DFT results

scalar-relativistic MP2 run on Co–Zn pair (neutral atoms, isolated), lowest-energy state found, zero impact parameter, as a function of c.m. collision energy (remark: not checked against measurements; less sure, as one determinant describes the pair poorly) finished: apsis of the collision at 30 eV = 1.230 Å
scalar-relativistic ωB97M-V run on an isolated pair of neutral Ti and Os atoms, lowest electronic state found, head-on collision, by centre-of-mass energy (remark: not checked against measurements; lacks spin-orbit coupling, which matters here) finished: apsis of the collision at 1 eV = 1.555 Å, apsis of the collision at 3 eV = 1.508 Å, apsis of the collision at 10 eV = 1.402 Å, apsis of the collision at 30 eV = 1.253 Å, apsis of the collision at 100 eV = 1.045 Å
scalar-relativistic PBE0 run on Ca–I pair (neutral atoms, isolated), lowest-energy state found, zero impact parameter, as a function of c.m. collision energy (remark: not checked against measurements) finished: apsis of the collision at 1 eV = 2.088 Å, apsis of the collision at 3 eV = 1.992 Å, apsis of the collision at 10 eV = 1.786 Å, apsis of the collision at 30 eV = 1.507 Å, apsis of the collision at 100 eV = 1.168 Å, apsis of the collision at 300 eV = 0.872 Å
scalar-relativistic ωB97M-V run on Mg–Cl pair (neutral atoms, isolated), lowest-energy state found, zero impact parameter, as a function of c.m. collision energy (remark: not checked against measurements) finished: apsis of the collision at 1000 eV = 0.3995 Å, apsis of the collision at 3000 eV = 0.2417 Å
scalar-relativistic r2SCAN run on Ti–Xe pair (neutral atoms, isolated), lowest-energy state found, zero impact parameter, as a function of c.m. collision energy (remark: not checked against measurements; r2SCAN's free Ti atom has a configuration that isn't the lowest in CCSD(T)) finished: apsis of the collision at 1 eV = 2.396 Å, apsis of the collision at 3 eV = 2.130 Å, apsis of the collision at 10 eV = 1.809 Å, apsis of the collision at 30 eV = 1.498 Å, apsis of the collision at 100 eV = 1.159 Å
scalar-relativistic LDA run on B–Zn pair (neutral atoms, isolated), lowest-energy state found, zero impact parameter, as a function of c.m. collision energy (remark: not checked against measurements) finished: apsis of the collision at 1000 eV = 0.3267 Å, apsis of the collision at 3000 eV = 0.2005 Å
scalar-relativistic LDA run on free pair of neutral selenium atoms, lowest-energy state found, zero impact parameter, as a function of c.m. collision energy (remark: not checked against measurements) finished: apsis of the collision at 1 eV = 1.673 Å, apsis of the collision at 3 eV = 1.623 Å, apsis of the collision at 10 eV = 1.501 Å, apsis of the collision at 30 eV = 1.319 Å, apsis of the collision at 100 eV = 1.059 Å, apsis of the collision at 300 eV = 0.821 Å
scalar-relativistic CCSD(T) run on K–Rh pair (neutral atoms, isolated), lowest-energy state found, zero impact parameter, as a function of c.m. collision energy (remark: not checked against measurements) finished: apsis of the collision at 1 eV = 1.828 Å, apsis of the collision at 3 eV = 1.695 Å, apsis of the collision at 10 eV = 1.502 Å, apsis of the collision at 30 eV = 1.285 Å, apsis of the collision at 100 eV = 1.024 Å, apsis of the collision at 300 eV = 0.804 Å
scalar-relativistic r2SCAN run on Kr–Lu pair (neutral atoms, isolated), lowest-energy state found, zero impact parameter, as a function of c.m. collision energy (remark: not checked against measurements) finished: apsis of the collision at 1 eV = 2.504 Å, apsis of the collision at 3 eV = 2.157 Å, apsis of the collision at 10 eV = 1.811 Å, apsis of the collision at 30 eV = 1.504 Å, apsis of the collision at 100 eV = 1.184 Å, apsis of the collision at 300 eV = 0.922 Å
scalar-relativistic ωB97M-V run on Zr–Hg pair (neutral atoms, isolated), lowest-energy state found, zero impact parameter, as a function of c.m. collision energy (remark: not checked against measurements) finished: apsis of the collision at 1000 eV = 0.732 Å, apsis of the collision at 3000 eV = 0.533 Å
scalar-relativistic Hartree-Fock run on Mg–Fe pair (neutral atoms, isolated), lowest-energy state found, zero impact parameter, as a function of c.m. collision energy (remark: not checked against measurements) finished: apsis of the collision at 3000 eV = 0.281 Å
scalar-relativistic r2SCAN run on La–Ir pair (neutral atoms, isolated), lowest-energy state found, zero impact parameter, as a function of c.m. collision energy (remark: not checked against measurements) finished: apsis of the collision at 1000 eV = 0.769 Å, apsis of the collision at 3000 eV = 0.569 Å